First-principles data

- PbOsF6 (R-3): r²SCAN maximum local spin moment 1.196 μB
- CdKAs (P4/nmm): PBEsol+D3 calculated min. direct gap 0.194 eV
- Mn2FeHf3Sb6 (P-31m): LDA calculated band gap 0.00 eV
- BiAgSrBa (F-43m): AM05 polycrystalline longitudinal elastic wave velocity v_l 2.913 km/s, transverse acoustic velocity v_T in polycrystalline form 1.690 km/s, Debye temperature from elastic constants 172.9 K